CeOsPN (space group P4/nmm) was studied in DFT (r2SCAN), where its formation energy equals -1.17 eV per atom.